{"formula": "near-interfacial V_N (O added) in Si3N4/Si(001)", "case": "2.1 Å into the amorphous Si3N4 from interface 1", "xc": "HSE06", "remark": "one site in one model; a lower state of another sort isn't counted; not checked against measurements", "Eb(O) at constant q = +1 (vs. free O atom, Eb > 0 means bound) [eV]": 8.51, "energy gained on binding a free oxygen atom when the Fermi level lies at the valence band maximum of silicon [eV]": 8.51}
{"formula": "an N vacancy with added O near the interface of Al2O3 on GaN(0001)", "case": "6.2 Å into the GaN from interface 2, the N face, (000-1), of GaN against Al2O3", "xc": "HISS", "remark": "one site in one model; not checked against measurements", "Eb(O) at constant q = +1 (vs. free O atom, Eb > 0 means bound) [eV]": 8.16, "O binding energy Eb (free-atom reference, EF at the GaN VBM, positive = bound) [eV]": 6.59, "O binding energy Eb (free-atom reference, positive if bound, EF at GaN midgap) [eV]": 8.16, "energy cost of removing the bound O as a free atom with EF at the conduction band edge of GaN [eV]": 7.18}